First-principles data

O11Zr6 (space group Pmm2), Nb substitutional on Zr (NbZr) (site 3 of 6), 16.7% Nb substitution by PBEsol -> net spin moment of the cell 0.946 μB, largest spin moment on one atom 0.565 μB